{"formula": "H2 adsorbed on fluorinated bixbyite In2O3(111), with 10.1 F per nm²", "case": "coverage 0.56 per nm², intact", "xc": "r2SCAN+rVV10", "remark": "one of several forms of this termination", "shortest nonbonded distance from adsorbate H to surface In [Å]": 2.53, "largest change in H-H bond length on adsorption [Å]": 0.010}